Compound	Symmetry	System	Functional	Remark	Result
tetragonal As1 Ta1	I4_1md	free-standing 0.8 nm diameter [100] nanowire, periodic Ta5As5 cell of 10 atoms, current parallel to the wire, at 300 K	RPBE on rescaled r²SCAN geometries	not checked against measurements; very sensitive to the Fermi level	ballistic conductance for a Fermi level shift of -0.2 eV 2.44 G₀; ballistic conductance for a Fermi level shift of -0.1 eV 2.01 G₀; ballistic conductance for a Fermi level shift of +0.1 eV 3.28 G₀; ballistic conductance for a Fermi level shift of +0.2 eV 3.92 G₀
cubic Cu	Fm-3m	free-standing 0.85 nm diameter [111] nanowire, 31-atom repeat unit, axial transport at 300 K	r²SCAN	not checked against measurements	ballistic conductance for a Fermi level shift of -0.2 eV 4.17 G₀; ballistic conductance for a Fermi level shift of -0.1 eV 6.25 G₀; ballistic conductance for a Fermi level shift of +0.1 eV 6.33 G₀; ballistic conductance for a Fermi level shift of +0.2 eV 4.87 G₀
cubic Al1 Ru1	Pm-3m	free-standing 0.8 nm diameter [110] nanowire, periodic Al8Ru8 cell of 16 atoms, current parallel to the wire, at 300 K	PBEsol on rescaled r²SCAN geometries	not checked against measurements	ballistic Landauer conductance 7.03 G₀; conductance per unit cross-section in the ballistic limit 1.09 ×10¹⁵ S/m²; per-area ballistic conductance ratio (G/A)/(G/A)_bulk 0.793; conductivity relative to bulk at the same constant relaxation time 0.530; ratio of majority-spin to total ballistic conductance 45 %
cubic Al	Fm-3m	free-standing 2.66 nm diameter [110] nanowire, 99-atom repeat unit, axial transport at 300 K	r²SCAN	not checked against measurements; the k-mesh may miscount a channel	ballistic conductance for a Fermi level shift of -0.2 eV 70.4 G₀; ballistic conductance for a Fermi level shift of -0.1 eV 70.9 G₀; ballistic conductance for a Fermi level shift of +0.1 eV 61.0 G₀; ballistic conductance for a Fermi level shift of +0.2 eV 66.9 G₀
tetragonal P1 Ta1	I4_1md	free-standing 0.78 nm diameter [100] nanowire, periodic Ta5P5 cell of 10 atoms, current parallel to the wire, at 300 K	r²SCAN	not checked against measurements; very sensitive to the Fermi level	ballistic Landauer conductance 2.48 G₀; conductance per unit cross-section in the ballistic limit 0.405 ×10¹⁵ S/m²; per-area ballistic conductance ratio (G/A)/(G/A)_bulk 7.94; conductivity relative to bulk at the same constant relaxation time 7.42
cubic Rh1 Si1	P2_13	free-standing 0.64 nm diameter [111] nanowire, periodic Rh10Si10 cell of 20 atoms, current parallel to the wire, at 300 K	PBEsol on rescaled r²SCAN geometries	not checked against measurements; gapped, so only thermal carriers conduct and the value is very unsure	ballistic Landauer conductance 0.348 G₀; conductance per unit cross-section in the ballistic limit 0.0854 ×10¹⁵ S/m²; per-area ballistic conductance ratio (G/A)/(G/A)_bulk 0.833; conductivity relative to bulk at the same constant relaxation time 0.423
hexagonal Os	P6_3/mmc	free-standing 0.73 nm diameter [0001] nanowire, 13-atom repeat unit, axial transport at 300 K	PBEsol + non-self-consistent spin-orbit coupling on rescaled r²SCAN geometries	not checked against measurements; functionals differ widely on its moments	ballistic Landauer conductance 6.45 G₀; conductance per unit cross-section in the ballistic limit 1.19 ×10¹⁵ S/m²; per-area ballistic conductance ratio (G/A)/(G/A)_bulk 0.854; conductivity relative to bulk at the same constant relaxation time 0.248
cubic Co1 Si1	P2_13	free-standing 1 nm diameter [110] nanowire, periodic Co23Si23 cell of 46 atoms, current parallel to the wire, at 300 K	RPBE on rescaled r²SCAN geometries	not checked against measurements; a lower magnetic state may have been missed	ballistic conductance for a Fermi level shift of -0.2 eV 1.74 G₀; ballistic conductance for a Fermi level shift of -0.1 eV 1.45 G₀; ballistic conductance for a Fermi level shift of +0.1 eV 2.48 G₀; ballistic conductance for a Fermi level shift of +0.2 eV 2.16 G₀
cubic Mo	Im-3m	free-standing 1.27 nm diameter [110] nanowire, 36-atom repeat unit, axial transport at 300 K	r²SCAN	not checked against measurements; the k-mesh may miscount a channel	ballistic Landauer conductance 13.3 G₀; conductance per unit cross-section in the ballistic limit 0.814 ×10¹⁵ S/m²; per-area ballistic conductance ratio (G/A)/(G/A)_bulk 0.708; conductivity relative to bulk at the same constant relaxation time 0.263
Ta	Im-3m	free-standing 0.79 nm diameter [100] nanowire, 9 atoms per repeat, 300 K, current along the wire	PBEsol on rescaled r²SCAN geometries	not checked against measurements; functionals differ widely on its moments; its moments gain little, and may vanish with more k-points	ballistic Landauer conductance 11.8 G₀; conductance per unit cross-section in the ballistic limit 1.89 ×10¹⁵ S/m²; per-area ballistic conductance ratio (G/A)/(G/A)_bulk 1.02; conductivity relative to bulk at the same constant relaxation time 0.806
tetragonal Mo1 Si2	I4/mmm	free-standing 1.28 nm diameter [001] nanowire, periodic Mo25Si50 cell of 75 atoms, current parallel to the wire, at 300 K	r²SCAN	not checked against measurements; magnetic here, unlike the bulk, perhaps spuriously; functionals differ widely on its moments; its moments gain little, and may vanish with more k-points; the k-mesh may miscount a channel	ballistic Landauer conductance 4.96 G₀; conductance per unit cross-section in the ballistic limit 0.300 ×10¹⁵ S/m²; per-area ballistic conductance ratio (G/A)/(G/A)_bulk 2.50; conductivity relative to bulk at the same constant relaxation time 1.85; ratio of majority-spin to total ballistic conductance 48 %
WC	P-6m2	free-standing 1.21 nm diameter [2-1-10] nanowire, 32 atoms per repeat, as W16C16, 300 K, current along the wire	RPBE on rescaled r²SCAN geometries	not checked against measurements; functionals differ widely on its moments; its moments gain little, and may vanish with more k-points	ballistic conductance for a Fermi level shift of -0.2 eV 6.16 G₀; ballistic conductance for a Fermi level shift of -0.1 eV 6.66 G₀; ballistic conductance for a Fermi level shift of +0.1 eV 8.02 G₀; ballistic conductance for a Fermi level shift of +0.2 eV 7.21 G₀
cubic Ag	Fm-3m	free-standing 1.55 nm diameter [100] nanowire, 45-atom repeat unit, axial transport at 300 K	RPBE on rescaled r²SCAN geometries	not checked against measurements	ballistic conductance for a Fermi level shift of -0.2 eV 15.8 G₀; ballistic conductance for a Fermi level shift of -0.1 eV 16.3 G₀; ballistic conductance for a Fermi level shift of +0.1 eV 19.6 G₀; ballistic conductance for a Fermi level shift of +0.2 eV 16.6 G₀
Ir	Fm-3m	free-standing 1.24 nm diameter [110] nanowire, 23 atoms per repeat, 300 K, current along the wire	r²SCAN	not checked against measurements; magnetic here, unlike the bulk, perhaps spuriously; functionals differ widely on its moments; its moments gain little, and may vanish with more k-points; a lower magnetic state may have been missed	ballistic Landauer conductance 25.5 G₀; conductance per unit cross-section in the ballistic limit 1.64 ×10¹⁵ S/m²; per-area ballistic conductance ratio (G/A)/(G/A)_bulk 0.817; conductivity relative to bulk at the same constant relaxation time 0.548; ratio of majority-spin to total ballistic conductance 52 %
cubic Al1 Rh1	Pm-3m	free-standing 0.57 nm diameter [110] nanowire, periodic Al4Rh4 cell of 8 atoms, current parallel to the wire, at 300 K	PBEsol on rescaled r²SCAN geometries	not checked against measurements	ballistic conductance for a Fermi level shift of -0.2 eV 4.81 G₀; ballistic conductance for a Fermi level shift of -0.1 eV 4.25 G₀; ballistic conductance for a Fermi level shift of +0.1 eV 3.97 G₀; ballistic conductance for a Fermi level shift of +0.2 eV 4.02 G₀
cubic Au	Fm-3m	free-standing 1.56 nm diameter [100] nanowire, 45-atom repeat unit, axial transport at 300 K	r²SCAN	not checked against measurements	ballistic conductance for a Fermi level shift of -0.2 eV 19.7 G₀; ballistic conductance for a Fermi level shift of -0.1 eV 18.7 G₀; ballistic conductance for a Fermi level shift of +0.1 eV 20.2 G₀; ballistic conductance for a Fermi level shift of +0.2 eV 18.2 G₀